| formula | theory | remark | 298 K reaction enthalpy [eV] |
|---|---|---|---|
| overall reaction Mo(PF$_3$)$_6$(g) + 6 H$_2$(g) → Mo(s) + 4 PF$_3$(g) + 2 PH$_3$(g) + 6 HF(g) | ωB97M(2) with measured sublimation enthalpies | the same calculation in ωB97M-V missed its lab check | 5.83 |